First-principles data

Formula & Symmetry & System & Functional & Remark & Result \\
\hline
molybdenum (Mo) & Im3̄m & H_i–S_Mo defect pair, pair at 2.18 Å in a cell of 108 lattice sites, no bridging host atoms, 3 Mo in the first shell of H & PBEsol on rescaled r2SCAN geometries & not checked against measurements & binding energy (positive if they attract) 0.394 eV \\
cobalt (Co) & Fm3̄m & interstitial N paired with Ti substituting for Co, supercell with 108 lattice sites & PBEsol on rescaled r2SCAN geometries & not checked against measurements & binding energy (of the most stable configuration found, positive if they attract) 0.113 eV \\
ruthenium (Ru) & P6₃/mmc & B_i-O_i defect pair, supercell: 96 sites, separation: 4.85 Å, shared host neighbors: none, Ru neighbors: 6 for B, 4 for O & r2SCAN & not checked against measurements; may not be converged with the cell's size & binding energy (positive if they attract) 0.043 eV \\
single Sr adatom on suspended monolayer 1H (trigonal prismatic) MoS₂ with one Mo site occupied by Nb & - & - & r2SCAN+rVV10 & this method missed its lab check & binding energy (at its deepest site, against the free atom, positive if bound) 3.67 eV; energy relative to the free atom (at the transition state for passing through) 5.90 eV; energy relative to bulk Sr (at its deepest site) -1.69 eV; energy relative to bulk Sr (at the transition state for passing through) 7.88 eV; energy relative to an adatom on the pristine sheet (at its deepest site) -1.91 eV; energy relative to an adatom on the pristine sheet (at the transition state for passing through) 7.66 eV \\
one Se atom on free-standing graphene with a four-atom hole (one C and its three neighbours) & - & - & HSE06-D3(BJ) on r2SCAN+rVV10 geometries & barely checked against measurements; a lower site may be missing & binding energy (at its deepest site, against the free atom, positive if bound) 3.88 eV \\
one F atom on suspended graphene containing a double vacancy with its 4 rim C atoms replaced by N & - & - & RPBE-D3(0) on r2SCAN+rVV10 geometries & barely checked against measurements & binding energy (at its deepest site, against the free atom, positive if bound) 1.75 eV; energy relative to ½ F2 (at its deepest site) -0.77 eV; energy relative to an adatom on the pristine sheet (at its deepest site) -0.21 eV \\
one F atom on defective freestanding ML 1H-MoS₂ (single S vacancy in the top plane) & - & - & HSE06-D3(BJ) on r2SCAN+rVV10 geometries & barely checked against measurements & binding energy (at its deepest site, against the free atom, positive if bound) 4.27 eV; energy relative to ½ F2 (at its deepest site) -3.52 eV; energy relative to an adatom on the pristine sheet (at its deepest site) -3.14 eV \\
one Cs atom on free-standing monolayer 1H-WSe2 with two neighbouring Se vacancies in the upper face & - & - & RPBE on r2SCAN+rVV10 geometries & the same calculation in r2SCAN+rVV10 missed its lab check & binding energy (at its deepest site, against the free atom, positive if bound) 1.83 eV; energy relative to the free atom (at the transition state for passing through) 8.37 eV; energy relative to an adatom on the pristine sheet (at its deepest site) -1.21 eV; energy relative to an adatom on the pristine sheet (at the transition state for passing through) 8.99 eV \\
single Pb adatom on a free-standing pristine 1T-PtS₂ monolayer & - & - & rev-vdW-DF2 on r2SCAN+rVV10 geometries & the same calculation in r2SCAN+rVV10 missed its lab check; may not be converged & binding energy (at its deepest site, against the free atom, positive if bound) 1.73 eV; energy relative to the free atom (at the transition state for passing through) 1.71 eV \\
copper (Cu) & Fm3̄m & pair of substitutional Rh and F atoms on the Cu sublattice, 108-site supercell, 2.93 Å apart on lattice sites 2.53 Å apart, no shared host neighbours & RPBE on rescaled r2SCAN geometries & the same calculation in r2SCAN missed its lab check on indium's pairs in Cu and Ag & binding energy (positive if they attract) -0.136 eV \\
single Mg atom on free-standing ML 1H-WSe₂ with an in-plane Se divacancy, both vacancies in the top face at adjacent sites & - & - & HSE06+rVV10 on r2SCAN+rVV10 geometries & the same calculation in r2SCAN+rVV10 missed its lab check & binding energy (at its deepest site, against the free atom, positive if bound) 1.71 eV; energy relative to the free atom (at the transition state for passing through) 2.05 eV; energy relative to an adatom on the pristine sheet (at its deepest site) -1.41 eV; energy relative to an adatom on the pristine sheet (at the transition state for passing through) 2.35 eV \\
one Zn atom on free-standing monolayer 1H-MoS2 with O in place of both S atoms of one column & - & - & HSE06+rVV10 on r2SCAN+rVV10 geometries & the same calculation in r2SCAN+rVV10 missed its lab check & binding energy (at its deepest site, against the free atom, positive if bound) 0.29 eV; energy relative to the free atom (at the transition state for passing through) 4.15 eV; energy relative to an adatom on the pristine sheet (at its deepest site) -0.08 eV; energy relative to an adatom on the pristine sheet (at the transition state for passing through) 4.36 eV \\
one Pb atom on free-standing monolayer 1H-MoSe2 with one Mo vacancy & - & - & r2SCAN+rVV10 & this method missed its lab check & binding energy (at its deepest site, against the free atom, positive if bound) 3.87 eV; energy relative to the free atom (at the transition state for passing through) -2.46 eV; energy relative to bulk Pb (at its deepest site) -0.77 eV; energy relative to bulk Pb (at the transition state for passing through) 0.65 eV; energy relative to an adatom on the pristine sheet (at its deepest site) -2.82 eV; energy relative to an adatom on the pristine sheet (at the transition state for passing through) -1.40 eV \\
lone chromium (Cr) atom on free-standing pristine graphene, lattice stretched 4% in both in-plane directions & - & - & rev-vdW-DF2 on r2SCAN+rVV10 geometries & the same calculation in r2SCAN+rVV10 missed its lab check & binding energy (at its deepest site, against the free atom, positive if bound) 0.66 eV \\
one Sr atom on suspended single-layer 1H-MoSe₂ with one O substituting for Se on the upper side & - & - & rev-vdW-DF2 on r2SCAN+rVV10 geometries & the same calculation in r2SCAN+rVV10 missed its lab check & binding energy (at its deepest site, against the free atom, positive if bound) 1.95 eV; energy relative to the free atom (at the transition state for passing through) 3.20 eV; energy relative to an adatom on the pristine sheet (at its deepest site) -0.95 eV; energy relative to an adatom on the pristine sheet (at the transition state for passing through) 4.20 eV \\
one S atom on free-standing monolayer 1H-MoS2 with two S vacancies, one in each face and as close as they can be & - & - & RPBE-D3(0) on r2SCAN+rVV10 geometries & barely checked against measurements & binding energy (at its deepest site, against the free atom, positive if bound) 5.58 eV; energy relative to an adatom on the pristine sheet (at its deepest site) -3.55 eV \\